{"compound": "Sn2SSe3", "space_group": "#156", "method": "PBE+D3(BJ)", "formation enthalpy [eV per atom]": -0.18}
{"compound": "TaWP2Cl2", "space_group": "#187", "method": "PET-OMat-S (machine-learned potential)", "remark": "doubtful: it includes the strain energy of another functional's geometry", "formation enthalpy [eV per atom]": -0.03}
{"compound": "Ag2KInF6", "space_group": "#225", "method": "LDA", "remark": "doubtful: it includes the strain energy of another functional's geometry", "formation enthalpy [eV per atom]": -1.94}
{"compound": "TaCo2Sn", "space_group": "#225", "method": "vdW-DF-C09", "formation enthalpy [eV per atom]": -0.14}
{"compound": "SrMn2As2", "space_group": "#164", "method": "LAK", "remark": "doubtful: it includes the strain energy of another functional's geometry", "formation enthalpy [eV per atom]": -0.77}
{"compound": "SnPt2Te6", "space_group": "#164", "method": "PBE+D3(BJ)", "formation enthalpy [eV per atom]": -0.32}
{"compound": "NbMoS3Se", "space_group": "#156", "method": "rev-vdW-DF2", "remark": "doubtful: it includes the strain energy of another functional's geometry", "formation enthalpy [eV per atom]": -1.00}
{"compound": "HfSnO4", "space_group": "#11", "system": "P21/m-type order, 60% pairs of dissimilar atoms", "method": "SevenNet-l3i5 (machine-learned potential)", "formation enthalpy [eV per atom]": -2.50}
{"compound": "InGa3P2Sb2", "space_group": "R3m", "method": "r2SCAN", "remark": "doubtful: it includes the strain energy of another functional's geometry", "formation enthalpy [eV per atom]": -0.27}
{"compound": "MgZn5S5Te", "space_group": "#156", "method": "MACE-MPA-0 (machine-learned potential)", "formation enthalpy [eV per atom]": -0.77}
{"compound": "HfTi2TaSi4", "space_group": "#47", "method": "LAK", "remark": "doubtful: it includes the strain energy of another functional's geometry", "formation enthalpy [eV per atom]": -0.31}
{"compound": "AlCu", "space_group": "#221", "method": "revTPSS", "remark": "doubtful: it includes the strain energy of another functional's geometry", "formation enthalpy [eV per atom]": -0.15, "experiment": "AlCu (C2/m): formation enthalpy -9.5 kcal/mol (298 K)"}
{"compound": "Er2MnSi2", "space_group": "#12", "method": "PBE", "formation enthalpy [eV per atom]": -0.69}
{"compound": "ZrTaTi2Si4", "space_group": "#47", "method": "r2SCAN", "formation enthalpy [eV per atom]": -0.44}
{"compound": "HfTi3O8", "space_group": "#111", "method": "SevenNet-l3i5 (machine-learned potential)", "formation enthalpy [eV per atom]": -3.06}
{"compound": "PbSnI4", "system": "two-dimensional crystal", "method": "MACE-MPA-0 (machine-learned potential)", "formation enthalpy [eV per atom]": -0.76}